DFT results

compound; space group; system; method; remark; result
Mo; Im-3m; (110) top surface, current along [1-11], single crystal with fully diffuse surfaces; r2SCAN + a Boltzmann size-effect model; not checked against measurements; "line resistivity at 295 K (5 nm CD, aspect ratio 1) 13.7 uOhm cm; line resistivity at 295 K (10 nm CD, aspect ratio 1) 10.0 uOhm cm; line resistivity at 295 K (20 nm CD, aspect ratio 1) 7.80 uOhm cm"
Ru₂Si; Pnma; (100) top surface, current in that plane and perpendicular to [010], single crystal with fully diffuse surfaces; r2SCAN + a Boltzmann size-effect model; "not checked against measurements; its bulk resistivity comes from a calculation that missed its lab check"; "line resistivity at 295 K (5 nm CD, aspect ratio 1) 76.1 uOhm cm; line resistivity at 295 K (10 nm CD, aspect ratio 1) 60.7 uOhm cm; line resistivity at 295 K (20 nm CD, aspect ratio 1) 53.2 uOhm cm"
SrAg₅; P6/mmm; averaged over orientations, single crystal with fully diffuse surfaces; r2SCAN + a Boltzmann size-effect model; "not checked against measurements; its bulk resistivity comes from a calculation that missed its lab check"; "line resistivity at 295 K (5 nm CD, aspect ratio 1) 34.4 uOhm cm; line resistivity at 295 K (10 nm CD, aspect ratio 1) 21.3 uOhm cm; line resistivity at 295 K (20 nm CD, aspect ratio 1) 14.6 uOhm cm; line resistivity at 295 K (50 nm CD, aspect ratio 1) 10.6 uOhm cm"
Pd₂B; Pnnm; (010) top surface, current along [001], single crystal with fully diffuse surfaces; r2SCAN + a Boltzmann size-effect model; "not checked against measurements; its bulk resistivity comes from a calculation that missed its lab check"; "line resistivity at 295 K (5 nm CD, aspect ratio 1) 84.7 uOhm cm; line resistivity at 295 K (10 nm CD, aspect ratio 1) 52.9 uOhm cm; line resistivity at 295 K (20 nm CD, aspect ratio 1) 37.0 uOhm cm"
ScNi₂In; Fm3̄m; averaged over orientations, single crystal with fully diffuse surfaces; PBEsol + a Boltzmann size-effect model; "not checked against measurements; its bulk resistivity comes from a calculation that missed its lab check"; "line resistivity at 295 K (5 nm CD, aspect ratio 1) 32.9 uOhm cm; line resistivity at 295 K (10 nm CD, aspect ratio 1) 23.0 uOhm cm; line resistivity at 295 K (20 nm CD, aspect ratio 1) 18.2 uOhm cm; line resistivity at 295 K (50 nm CD, aspect ratio 1) 15.5 uOhm cm"
fcc Ir; Fm3̄m; averaged over orientations, single crystal with fully diffuse surfaces; RPBE + a Boltzmann size-effect model; not checked against measurements; "line resistivity at 295 K (5 nm CD, aspect ratio 1) 12.4 uOhm cm; line resistivity at 295 K (10 nm CD, aspect ratio 1) 8.60 uOhm cm; line resistivity at 295 K (20 nm CD, aspect ratio 1) 6.72 uOhm cm; line resistivity at 295 K (50 nm CD, aspect ratio 1) 5.65 uOhm cm"
Zr₄Al₃; P6/mmm; (10-10) top surface, current along [0001], single crystal with fully diffuse surfaces; r2SCAN + a Boltzmann size-effect model; "not checked against measurements; its bulk resistivity comes from a calculation that missed its lab check"; "line resistivity at 295 K (5 nm CD, aspect ratio 1) 20.8 uOhm cm; line resistivity at 295 K (10 nm CD, aspect ratio 1) 18.0 uOhm cm; line resistivity at 295 K (20 nm CD, aspect ratio 1) 16.4 uOhm cm"
hcp Mg; P63/mmc; (11-20) top surface, current along [0001], single crystal with fully diffuse surfaces; r2SCAN + a Boltzmann size-effect model; not checked against measurements; "line resistivity at 295 K (5 nm CD, aspect ratio 1) 19.2 uOhm cm; line resistivity at 295 K (10 nm CD, aspect ratio 1) 11.4 uOhm cm; line resistivity at 295 K (20 nm CD, aspect ratio 1) 7.46 uOhm cm"
Li2AuGa; F-43m; averaged over orientations, single crystal with fully diffuse surfaces; r2SCAN + a Boltzmann size-effect model; "not checked against measurements; its bulk resistivity comes from a calculation that missed its lab check"; "line resistivity at 295 K (5 nm CD, aspect ratio 1) 25.7 uOhm cm; line resistivity at 295 K (10 nm CD, aspect ratio 1) 17.0 uOhm cm; line resistivity at 295 K (20 nm CD, aspect ratio 1) 12.6 uOhm cm; line resistivity at 295 K (50 nm CD, aspect ratio 1) 10.0 uOhm cm"
SnP; I4mm; (111) top surface, current along [1-10], single crystal with fully diffuse surfaces; r2SCAN + a Boltzmann size-effect model; "not checked against measurements; its bulk resistivity comes from a calculation that missed its lab check"; "line resistivity at 295 K (5 nm CD, aspect ratio 1) 14.7 uOhm cm; line resistivity at 295 K (10 nm CD, aspect ratio 1) 10.3 uOhm cm; line resistivity at 295 K (20 nm CD, aspect ratio 1) 8.13 uOhm cm"
half-Heusler MgNiSb; F-43m; (001) top surface, current along [110], single crystal with fully diffuse surfaces; r2SCAN + a Boltzmann size-effect model; "not checked against measurements; its bulk resistivity comes from a calculation that missed its lab check"; "line resistivity at 295 K (5 nm CD, aspect ratio 1) 31.4 uOhm cm; line resistivity at 295 K (10 nm CD, aspect ratio 1) 19.6 uOhm cm; line resistivity at 295 K (20 nm CD, aspect ratio 1) 13.7 uOhm cm"
hexagonal close-packed Ru; -; (0001) top surface, current in that plane and perpendicular to [11-20], single crystal with fully diffuse surfaces; r2SCAN + a Boltzmann size-effect model; not checked against measurements; "line resistivity at 295 K (5 nm CD, aspect ratio 1) 17.2 uOhm cm; line resistivity at 295 K (10 nm CD, aspect ratio 1) 12.0 uOhm cm; line resistivity at 295 K (20 nm CD, aspect ratio 1) 9.38 uOhm cm"
ScNi; Pm3̄m; (110) top surface, current along [001], single crystal with fully diffuse surfaces; r2SCAN + a Boltzmann size-effect model; "not checked against measurements; its bulk resistivity comes from a calculation that missed its lab check"; "line resistivity at 295 K (5 nm CD, aspect ratio 1) 16.3 uOhm cm; line resistivity at 295 K (10 nm CD, aspect ratio 1) 12.5 uOhm cm; line resistivity at 295 K (20 nm CD, aspect ratio 1) 10.4 uOhm cm"
alpha-WSi₂; -; averaged over orientations, single crystal with fully diffuse surfaces; PBEsol + a Boltzmann size-effect model; "not checked against measurements; its bulk resistivity comes from a calculation that missed its lab check"; "line resistivity at 295 K (5 nm CD, aspect ratio 1) 108 uOhm cm; line resistivity at 295 K (10 nm CD, aspect ratio 1) 59.9 uOhm cm; line resistivity at 295 K (20 nm CD, aspect ratio 1) 35.5 uOhm cm; line resistivity at 295 K (50 nm CD, aspect ratio 1) 20.6 uOhm cm"
MgNiGe; Pnma; (101) top surface, current in that plane and perpendicular to [010], single crystal with fully diffuse surfaces; r2SCAN + a Boltzmann size-effect model; "not checked against measurements; its bulk resistivity comes from a calculation that missed its lab check"; "line resistivity at 295 K (5 nm CD, aspect ratio 1) 69.4 uOhm cm; line resistivity at 295 K (10 nm CD, aspect ratio 1) 46.1 uOhm cm; line resistivity at 295 K (20 nm CD, aspect ratio 1) 34.3 uOhm cm"
Re₃N; P6̄m2; (0001) top surface, current in that plane and perpendicular to [11-20], single crystal with fully diffuse surfaces; r2SCAN + a Boltzmann size-effect model; "not checked against measurements; its bulk resistivity comes from a calculation that missed its lab check"; "line resistivity at 295 K (5 nm CD, aspect ratio 1) 34.0 uOhm cm; line resistivity at 295 K (10 nm CD, aspect ratio 1) 25.1 uOhm cm; line resistivity at 295 K (20 nm CD, aspect ratio 1) 20.7 uOhm cm"